Within r2SCAN, Cu2AgZn2Al2 (C2/m) is found to have a cell volume per atom of 14.0 Å3/atom.

Within r2SCAN, Sr2Ag3InGa4 (P-4m2) is found to have an optical reflectivity R at 450 nm of 48 %, an optical reflectivity R at 550 nm of 60 %, an optical reflectivity R at 633 nm of 66 % and an optical reflectivity R at 650 nm of 67 %.

Within r2SCAN, LaCu6Zn6 (Immm) is found to have a small-sphere absorption in water over the 400–700 nm range of 21 μm²/μm³ and a small-sphere absorption in water over the 700–1350 nm range of 3.1 μm²/μm³.

ZnMnGa4S8 (C2) was studied in r2SCAN, where its energy above hull (E_hull) equals 1 meV per atom, its crystal binding energy relative to isolated atoms equals 3.74 eV per atom and its volumetric mass density equals 3.64 g/cm3.

CrPt6In (P4/mmm) was studied in r2SCAN, where its cell volume per atom equals 15.5 Å3/atom.

Within r2SCAN, YRu2GeP (I4mm) is found to have a 11 component of the elastic stiffness tensor in Voigt notation of 300 GPa, a 12 component of the elastic stiffness tensor in Voigt notation of 122 GPa, a 13 component of the elastic stiffness tensor in Voigt notation of 95.5 GPa, a 33 component of the elastic stiffness tensor in Voigt notation of 242 GPa, a 44 component of the elastic stiffness tensor in Voigt notation of 83.4 GPa and a 66 component of the elastic stiffness tensor in Voigt notation of 129 GPa.

Sr2PtAgSn2 (Pmc21) was studied in r2SCAN, where its optical dielectric constant (real part, 633 nm) equals 2.1 and its imaginary part of the dielectric function at 633 nm equals 10.

MgHfRh2 (Fm-3m) was studied in r2SCAN, where its density of states at the Fermi level equals 0.20 per eV per atom.

CsCu2MoBr8 (C2/m) was studied in r2SCAN, where its T_Curie equals 198 K, its magnetic ordering temperature in the mean-field approximation equals 324 K, its Weiss temperature θW equals -106 K and its energy span of the magnon dispersion equals 200 meV.

Within r2SCAN, TaPd12Au3 (P4/mmm) is found to have a mean Bader basin volume V_Bader of Ta of 12.6 Å^3, a mean Bader basin volume V_Bader of Pd of 15.2 Å^3 and a mean Bader basin volume V_Bader of Au of 17.4 Å^3.

La3Zn2Ga (Cmmm) was studied in r2SCAN, where its bulk resistivity times mean free path along the axis where the product is largest equals 21.8 ×10⁻¹⁶ Ω m².

Within r²SCAN+rVV10, SrCa3Ni (P-1) is found to have a 44 component of the elastic stiffness tensor in Voigt notation of 9.6 GPa, a 55 component of the elastic stiffness tensor in Voigt notation of 5.9 GPa, a 66 component of the elastic stiffness tensor in Voigt notation of 13.8 GPa, a 14 component of the elastic stiffness tensor in Voigt notation of -2.8 GPa, a 15 component of the elastic stiffness tensor in Voigt notation of 2.1 GPa and a 16 component of the elastic stiffness tensor in Voigt notation of 3.8 GPa.

Within r2SCAN, RhAuAl2 (Amm2) is found to have a small-sphere absorption in water over the 400–700 nm range of 21 μm²/μm³ and a small-sphere absorption in water over the 700–1350 nm range of 5.6 μm²/μm³.

CaRh2B2 (I4/mmm) was studied in r2SCAN, where its principal component of the electric field gradient at the calcium site equals -3.59 ×10²¹ V/m², its quadrupole asymmetry parameter for calcium equals 0.00, its magnitude of e²qQ/h at the Ca site equals 3.54 MHz, its highest NQR transition frequency for Ca equals 0.758 MHz, its principal component of the electric field gradient at the rhodium site equals 9.96 ×10²¹ V/m² and its quadrupole asymmetry parameter for rhodium equals 0.00.

6H-Ba3Cr2WO9 (P63/mmc) was studied in HSE06, where its computed Eg equals 3.28 eV.

Within r2SCAN, Y2Al3 (Immm) is found to have a colour parameter L* of 78, a CIELAB a* of 0.00, a CIELAB b* of 5 and a chroma in the CIE L*a*b* colour space of 5.

MnZrSnSe3 (Cmcm) was studied in r²SCAN+rVV10, where its magnitude of the spin contribution to the manganese magnetic moment in the presence of SOC equals 3.62 μ_B and its magnitude of the spin contribution to the zirconium magnetic moment in the presence of SOC equals 0.31 μ_B.

Within r2SCAN, Mg2ZnMoO6 (R3) is found to have a bulk modulus of elasticity of 78.1 GPa.

Within r²SCAN+rVV10, Rb5InI6 (C2/m) is found to have a 4p-projected electron count per Rb site in the occupied bands of 6.0, a mean energy of the filled rubidium 4p states measured from the valence band edge of -10.30 eV, a 5s-projected electron count per In site in the occupied bands of 2.0, a mean energy of the filled indium 5s states measured from the valence band edge of -2.45 eV, a 5p-projected electron count per In site in the occupied bands of 0.9 and a 5p-projected electron count per I site in the occupied bands of 5.7.

Within r2SCAN, La2Pd5Cu2Ag (P4/mbm) is found to have a mean Bader basin volume V_Bader of La of 19.8 Å^3, a mean Bader basin volume V_Bader of Pd of 19.1 Å^3, a mean Bader basin volume V_Bader of Cu of 12.5 Å^3 and a mean Bader basin volume V_Bader of Ag of 18.9 Å^3.

UBr2F (R3m) was studied in r²SCAN+rVV10, where its electron band mass equals 0.91 m₀.

Mg3PdAg2 (P4/mmm) was studied in r2SCAN, where its density of states at the Fermi level equals 0.30 per eV per atom.

Within r2SCAN, CsCoIO6 (P312) is found to have a net magnetic moment μ of 0.00 μ_B/atom.

Within r2SCAN, SrLaAgSi3 (Fmmm) is found to have a 5d-projected electron count per La site in the occupied bands of 2.3, a band center ε_5d − EF of occupied La states of -2.41 eV, a 4f-projected electron count per La site in the occupied bands of 0.2, a band center ε_4f − EF of occupied La states of -2.01 eV, a 4d-projected electron count per Ag site in the occupied bands of 9.8 and a band center ε_4d − EF of occupied Ag states of -5.83 eV.

Within r²SCAN+rVV10 shifted to the HSE06 gap, Tl2MnSnTe4 (I-42m) is found to have a n⊥c (λ = 589 nm) of 4.00 and a c-axis refractive index at 589 nm of 4.24.

Within r2SCAN, BaSc4Si5O17 (P21/m) is found to have a cell volume per atom of 12.1 Å3/atom.

Cs2NaVF6 (C2/m) was studied in r²SCAN+U, where its 44 component of the elastic stiffness tensor in Voigt notation equals 17.7 GPa, its 55 component of the elastic stiffness tensor in Voigt notation equals 15.9 GPa, its 66 component of the elastic stiffness tensor in Voigt notation equals 18.3 GPa, its 15 component of the elastic stiffness tensor in Voigt notation equals 1.6 GPa, its 25 component of the elastic stiffness tensor in Voigt notation equals -1.6 GPa and its 35 component of the elastic stiffness tensor in Voigt notation equals -0.1 GPa.

Within r2SCAN, half-Heusler GdAuPb is found to have a mean Bader basin volume V_Bader of Gd of 19.3 Å^3, a mean Bader basin volume V_Bader of Au of 28.8 Å^3 and a mean Bader basin volume V_Bader of Pb of 31.9 Å^3.

Fe12SiB5 (Immm) was studied in r2SCAN, where its avg. Bader charge (Fe) equals 0.32 e, its avg. Bader charge (Si) equals -0.39 e and its avg. Bader charge (B) equals -0.68 e.

Within r2SCAN, Fe3InSnS2 (R-3m) is found to have a small-sphere absorption in water over the 400–700 nm range of 16 μm²/μm³ and a small-sphere absorption in water over the 700–1350 nm range of 6.3 μm²/μm³.

Within r2SCAN, Na4IrO4 (I4/m) is found to have a principal component of the electric field gradient at the sodium site of 0.95 ×10²¹ V/m², a quadrupole asymmetry parameter for sodium of 0.25, a magnitude of e²qQ/h at the Na site of 2.38 MHz, a highest NQR transition frequency for Na of 1.20 MHz, a principal component of the electric field gradient at the oxygen site of -7.44 ×10²¹ V/m² and a quadrupole asymmetry parameter for oxygen of 0.29.

Within HSE06, Pb3CdSe4 (R-3m) is found to have a computed direct band gap of 0.89 eV, a bandgap calculated with spin–orbit coupling (SOC) of 0.46 eV and a computed minimum direct band gap with spin-orbit coupling of 0.46 eV.